Simulation summary

Within PBE0, a nearest-neighbor S_{O}–La_{Hf} pair in baddeleyite-type HfO2 (remark: the host may rearrange around La_Hf–S_O(+7); La_Hf–S_O(+7) may not be converged; the host may rearrange around La_Hf(+1); the host may rearrange around S_O(+6); S_O(+6) may not be converged; a level of La_Hf–S_O may be missing) is found to have a binding energy of the complex ((La_{Hf}-S_{O})⁷⁺ from La_{Hf}⁺ + S_{O}⁶⁺, energy cost of separating the pair) of 1.10 eV.